According to PET-OMAD-S (machine-learned potential), Mg2Cd3Se5 (R-3m) (+3.6% shear strain between [1-100] and [11-20]) has an E(ε) − E(0) of 2.963 meV per atom and a shear stress of 1.224 GPa.
According to SevenNet-0 (machine-learned potential), chalcopyrite copper aluminium diselenide ((100)-plane biaxial strain: -1%) has an E(ε) − E(0) of 0.946 meV per atom and an average in-plane stress (tensile positive) of -0.688 GPa.
According to MACE-MPA-0 (machine-learned potential), CaCo2SiSb (I4mm) (+2.4% biaxial strain in the (001) plane) has an E(ε) − E(0) of 7.771 meV per atom and an average in-plane stress (tensile positive) of 2.974 GPa.
According to DFT-PBEsol, Cu$_2$GaInTe$_4$ (I$\bar{4}$2m) (ε$_{biax}$ = +1.5% in the (001) plane, all other strains zero) has an E(ε) − E(0) of 4.357 meV per atom and an average in-plane stress (tensile positive) of 1.609 GPa.
According to DFT (LDA), titania(B) (C2/m) ([001]–[010] shear strain: +0.75%) has an E(ε) − E(0) of 0.119 meV per atom and a shear stress of 0.441 GPa.
At the DFT-PBEsol level, GeO$_4$Si (Cmmm) ((001)-plane biaxial strain: +2%) shows an E(ε) − E(0) of 8.383 meV per atom and an average in-plane stress (tensile positive) of 7.814 GPa.
According to DFT-PBEsol, SSeZn$_2$ (R3m) ((0001)-plane biaxial strain: -1%) has an E(ε) − E(0) of 2.445 meV per atom and an average in-plane stress (tensile positive) of -1.481 GPa.
At the DFT-r2SCAN level, LiNbO3-type zinc metastannate (R3c) ((11$\bar{2}$0)-plane biaxial strain: +1%) shows an E(ε) − E(0) of 2.123 meV per atom and an average in-plane stress (tensile positive) of 2.992 GPa.